Calculated properties

AM05 predicts that Ba2CaOsO6 (I4/m) (remark: not the ground state; doubtful: it includes the strain energy of another functional's geometry) has an enthalpy of formation of -2.40 eV/atom. mBEEF predicts that orthorhombic Co₂BiSbO₈ (Immm, No. 71) (remark: doubtful: it includes the strain energy of another functional's geometry) has an enthalpy of formation of -1.24 eV/atom. LDA predicts that HfFe6Ge4Si2 (P6/mmm) (remark: doubtful: it includes the strain energy of another functional's geometry) has an enthalpy of formation of -0.48 eV/atom. PET-MAD-S 1.6 (machine-learned potential) gives orthorhombic SrCaZnP₂ (Cmc2₁, No. 36) an enthalpy of formation of -1.19 eV/atom. RPA@r2SCAN gives rhombohedral SrPbF₆ (R-3, No. 148) an enthalpy of formation of -2.78 eV/atom. optB88-vdW predicts that orthorhombic MnFeGe (Pmmn, No. 59) (remark: doubtful: it includes the strain energy of another functional's geometry) has an enthalpy of formation of -0.02 eV/atom. r2SCAN+D3(BJ) gives rhombohedral Te₃As₄ (R-3m, No. 166) an enthalpy of formation of 0.04 eV/atom. TM gives RuPd3 (Pm-3m) an enthalpy of formation of 0.20 eV/atom. r2SCAN+D4+SOC gives monoclinic Al₃BN₂Sb₂ (Pm, No. 6) (remark: doubtful: it includes the strain energy of another functional's geometry) an enthalpy of formation of -0.35 eV/atom. PET-OMat-S (machine-learned potential) gives IrRhPt4Al8 (P2/m) an enthalpy of formation of -1.00 eV/atom. PBEsol predicts that rhombohedral KMg₂BO₃F₂ (R32, No. 155) has an enthalpy of formation of -2.80 eV/atom. r²SCAN predicts that orthorhombic Cu₂ZnTiS₄ (Pmn2₁, No. 31) has an enthalpy of formation of -0.91 eV/atom.